First-principles data

formula & symmetry & method & lattice constant a [Å] & length of lattice vector c [Å] & crystallographic density Dx [g/cm^3] & average distance from each atom to its closest neighbor [Å] & average nearest-neighbor distance around La (CN = 2) [Å] \\
\hline
tetragonal LaMo2Si2C & #123 & r²SCAN & 4.239 & 5.477 & 6.734 & 2.336 & 2.738 \\